DFT results

Crystal & Space group & System & Method & Remark & Result & measured \\
\hline
WMoTe$_{2}$S$_{2}$ & - & freestanding sheet & SevenNet-l3i5 (machine-learned potential) & - & E$_{mix}$ (reference: WMoTe$_{4}$ and WMoS$_{4}$ sheets of the same type) 56.63 meV/atom & - \\
bismuth antimonide BiSb & R3m & (11$\bar{2}$0) facet, 11.1 Å thick film & PBEsol & - & electron affinity χ 4.3 eV & - \\
SrPbHfTiO$_{6}$ & I$\bar{4}$ & - & LDA & doubtful & average electron effective mass 0.85 mₑ & - \\
AgPS$_{3}$ & C2/m & - & PBE+D3(BJ) & doubtful & hole effective mass m$_{h}$* harmonically averaged over directions 0.968 mₑ & - \\
cristobalite-type BAsO$_{4}$ & - & neutral vacant arsenic site, 30-atom supercell & r2SCAN & - & total spin moment per cell 1 Bohr magnetons; highest spin moment of any atom 0.202 Bohr magnetons & - \\
PdNb$_{2}$O$_{3}$S$_{3}$ & Cm & freestanding sheet, 2 ML & r2SCAN & - & electronic density of states near the Fermi level (within about 0.2 eV) 0.130 states/eV per atom & - \\
B4 MgSe & - & - & r2SCAN & doubtful: it includes the strain energy of another functional's geometry & enthalpy of formation -1.5 eV atom⁻¹ & MgSe (NaCl type (B1), Fm-3m): formation enthalpy -272 kJ/mol (298 K) \\
Zn$_{2}$CdSSe$_{2}$ & P1 & - & PBE & doubtful: it includes the strain energy of another functional's geometry & mixing enthalpy with respect to R3 Cd$_{3}$SSe$_{2}$ and R3 Zn$_{3}$SSe$_{2}$ 8.924 meV/atom & - \\
indium aluminum nitride InAl$_{5}$N$_{6}$ & P3m1 & neutral vacant nitrogen site (site 3 of 6), vs. pure elements, 48 atoms/cell & PET-OMat-S+D3(BJ) (machine-learned potential) & - & formation enthalpy 4.6 eV & - \\
cadmium mercury sulfide CdHg$_{2}$S$_{3}$ & P3m1 & copper-for-cadmium substitution, sublattice concentration 1/4 & SevenNet-l3i5 (machine-learned potential) & - & ΔE$_{sub}$ 1.1 eV & - \\
GeSb$_{2}$SeTe$_{3}$ & R3m & - & LDA & doubtful: the gap is so narrow that the bands may be inverted & average electron effective mass 0.12 mₑ & - \\
Ti$_{2}$Pt$_{2}$GeSi (11$\bar{2}$0) surface & R3m & 8.3 Å thick film & PBEsol & - & electron affinity χ 4.2 eV & - \\
Au-Cu-Sn compound AuCu$_{2}$Sn$_{3}$ & C2/m & - & PBEsol & - & closest atom–atom distance 2.589 Å & - \\
ScBi2FeO6 & R3 & - & r²SCAN+rVV10 & not the ground state & volume per atom 13 Å3/atom & - \\
WMoS3Se & Cm & Sb substituting for S (site 5 of 6), 16.7% Sb & r²SCAN+rVV10 & doubtful & total spin moment per cell 0.150 Bohr magnetons; highest spin moment of any atom 0.059 Bohr magnetons & - \\
(001) Cd1 Ni1 Sb4 surface & P21/c & 9.9 Å film & PBE & - & calculated energy gap 0.0 eV & - \\
Cd$_{2}$Zn$_{2}$SnGeO$_{8}$ & Pmm2 & - & HSE06 & - & calculated energy gap 2.1 eV & - \\
HfTiSSe$_{3}$ & C2/m & - & rev-vdW-DF2 & - & volume per atom 23 Å3/atom & - \\
Co-Cu-Al compound CoCu$_{2}$Al$_{3}$ & P4/mmm & neutral vacant aluminum site (next to 6 Al and 8 Cu), vs. pure elements, 24 atoms/cell & MACE-MPA-0 (machine-learned potential) & - & formation enthalpy 0.9 eV & - \\
RbO$_{3}$Cl (11$\bar{2}$0) surface & R3m & 9.1 Å thick film & PBEsol & - & surface energy per unit area 0.2 J/m^2 & - \\
Pt-Au-Sn compound PtAuSn$_{8}$ & C222 & - & PBE & - & electronic density of states near the Fermi level (within about 0.2 eV) 0.414 states/eV per atom & - \\
Au-Cu-Sn compound AuCuSn$_{2}$ & P3m1 & neutral vacant tin site (site 2 of 6), 36-atom supercell & PBE+D3(BJ) & - & electronic density of states near the Fermi level (within about 0.4 eV) 0.364 states/eV per atom & - \\
TaMoS3Se & P3m1 & neutral S vacancy (site 3 of 3), 24-atom cell & LDA & - & electronic density of states near the Fermi level (within about 0.4 eV) 0.238 states/eV per atom & - \\
barium strontium sulfide BaSr$_{3}$S$_{4}$ & Pm$\bar{3}$m & - & PBE & - & volume per atom 29 Å3/atom & - \\
barium copper arsenide BaCu$_{2}$As$_{2}$ & - & thin film exposing the (101) face, ~8 Å thick, indexed on the ordered crystal's axes, outermost As replaced by Sb & PBEsol & - & electronic density of states near the Fermi level (within about 0.2 eV) 0.471 states/eV per atom & - \\
Zn4S3Se & P3m1 & neutral S vacancy (site 2 of 3), 32-atom cell & PBE0 & - & calculated largest energy gap near the Fermi level 2.667 eV; calculated energy separation between the highest filled and lowest empty states 2.667 eV & - \\
barium copper nickel arsenide BaCuNiAs$_{2}$ & I$\bar{4}$m2 & (1 0 0) facet, 8.4 Å thick film & LDA & doubtful: it includes the strain energy of another functional's geometry & surface energy per unit area 0.9 J/m^2 & - \\
rock-salt BaTe & Fm-3m & (110) surface, 10.0 Å film & PBE & - & mean nearest-neighbour distance 3.400 Å; film thickness t from the outermost nuclear positions 7.498 Å; closest atom–atom distance 3.377 Å & - \\
TaNbN2 & P-6m2 & neutral N vacancy (next to 6 Ta), 32-atom cell & PBE & - & average outward breathing displacement of the defect's nearest neighbours 0.010 Å; largest displacement of a host atom 0.019 Å & - \\
Zr3Si3N8 & Pm & - & PBE & - & theoretical density 4.089 g cm⁻³; mean nearest-neighbour distance 1.834 Å; cell length a 7.988 Å; b lattice parameter 3.177 Å; unit-cell edge length c 8.386 Å; conventional unit cell angle β 116.2 ° & - \\
InGa3Se3S & P3m1 & neutral Ga vacancy (site 3 of 3), 32-atom cell, from the pure elements & optB86b-vdW & doubtful: it includes the strain energy of another functional's geometry & formation enthalpy 2.4 eV & - \\
tantalum niobium nitride Ta$_{2}$Nb$_{3}$N$_{5}$ & P$\bar{6}$m2 & neutral vacant niobium site (site 2 of 2), vs. pure elements, 40 atoms/cell & r²SCAN+SOC & doubtful: it includes the strain energy of another functional's geometry & formation enthalpy 4.0 eV & - \\